First-principles data

compound, space group, case, theory, γ_surf [J/m^2]
Cu3 Ge2 Nb2 O12, "C2/m, no. 12", (001) surface plane, r2SCAN+U, 1.11